First-principles data

post-perovskite Fe2O3 (Cmcm), +2.4% biaxial strain in the (010) plane, other dimensions held by r2SCAN → average nearest-neighbour interatomic distance 2.015 Å, shortest O–X distance (X in the first shell) 2.003 Å, maximum distance from O to its first-shell neighbors 2.093 Å